Calculated properties

With HSEsol, we obtain for the (001) surface of AgCu3In (space group P-1) (6.1 Å film) (remark: doubtful: it includes the strain energy of another functional's geometry) a surface energy per unit area of 1.14 J m⁻².